First-principles data

threefold-coordinated Ga atom with one dangling bond and three N neighbours, near the interface between SiO2 and the polar faces of GaN, 0.7 Å into the GaN from interface 1, the Ga face, (0001), of GaN against SiO2, total charge 0, reaction: Ga-H + H′2 → Ga-H′ + HH′; DFT-r2SCAN (remark: one path at one site in one model; an end point may not be fully relaxed; the path dips below its end; not checked against measurements); EFS − EIS -0.44 eV
an O vacancy near the interface of orthorhombic Hf0.5Zr0.5O2(100) on amorphous SiO2, 5.0 Å into the amorphous SiO2 from interface 1, total charge 0, reaction: Si-Si + H2O → Si-OH + H-Si; r²SCAN+rVV10 (remark: one path at one site in one model; may include a change elsewhere in the stack; the products have a lower arrangement; the start differs between HSE06 and r2SCAN; not checked against measurements); EFS − EIS -1.30 eV
Si dangling bond back-bonded to three C atoms near the SiO2/4H-SiC(1-100) interface, 0.3 Å into the 4H-SiC from interface 2, total charge 0, reaction: Si• + H2 → Si-H + H; RPBE (remark: one path at one site in one model; the end was held apart, and is no minimum; the same calculation in HSE06 missed its lab check); EFS − EIS 0.92 eV
an N dangling bond (backed by two Si) near the interface of Si2N2O on Si(001), 4.6 Å into the amorphous Si2N2O from interface 1, total charge 0, reaction: N-H + H′2 → N-H′ + HH′; RPBE (remark: one path at one site in one model; not checked against measurements); EFS − EIS 0.00 eV
interface between SiO2 and Si(001), Si dangling bond (backed by three Si, a model of the Pb1 centre) near the interface, 0.6 Å into the Si from interface 2, total charge 0, reaction: Si-H + NH3 → Si-NH2 + H2; HISS (remark: one path at one site in one model; an end point may not be fully relaxed; the path dips below its start; not checked against measurements); EFS − EIS -0.76 eV
regular Al-O bonding site near the all-amorphous interface of Al2O3 on InGaZn4O7, 1.3 Å into the amorphous Al2O3 from interface 2, total charge 0, reaction: among the atoms of Al-O + HF, a step that breaks Ga-O, In-O, Zn-F, Zn-O, O-Al, O-H, Al-O and Al-O and forms In-O, Zn-O, O-Al, O-H, O-Al, Al-O, Al-F and Al-F; HISS (remark: one path at one site in one model; not checked against measurements); EFS − EIS 0.57 eV
a Si dangling bond (backed by two Si and one O) near the interface of Al2O3 on Si(001), 0.6 Å into the Si from interface 1, the upper (001) face of Si against Al2O3, total charge 0, reaction: Si• + HF → Si-F + H; RPBE (remark: one path at one site in one model; the released atom ends up bonded, not free; not checked against measurements); EFS − EIS -0.18 eV
a Ga dangling bond (backed by two As and one O) near the interface of Al2O3 on cation-terminated In0.5Ga0.5As(001), 0.5 Å into the In0.5Ga0.5As from interface 1, the upper cation-terminated (001) face of In0.5Ga0.5As against Al2O3, total charge +1, reaction: Ga-H + H in a bond of the channel → bare Ga + H2; DFT-r2SCAN (remark: one path at one site in one model; the bonds that change differ from those named; the reactants have a lower arrangement; the products have a lower arrangement; not checked against measurements); EFS − EIS -0.31 eV